Simulation summary

## Pd3AgCu2Au2In4 in P3m1, #156
GGA-PBEsol results
remark: doubtful: the cell and its end members may not have kept one structure
enthalpy of mixing ΔH_mix from the P3m1 end members Pd3AgCu4In4 and Pd3AgAu4In4: -10.52 meV atom⁻¹